Calculated properties

Within BLYP, orthorhombic ZrNbIr2 (space group Amm2, orthorhombic) is found to have an electronic DOS in a window of about ±0.2 eV centered on the Fermi energy of 0.724 states/eV per atom and a Fermi-surface average of vF of 3.461 10⁵ m/s.